{"compound": "tetragonal Na2Zn2CS", "space_group": "P4mm", "system": "at the lattice parameters of Na2Mn2CS", "method": "GGA-PBEsol", "computed E_gap [eV]": 0.00}
{"compound": "trigonal YScInN3", "space_group": "P3m1", "method": "GW (G0W0 from LDA)", "computed E_gap [eV]": 2.17}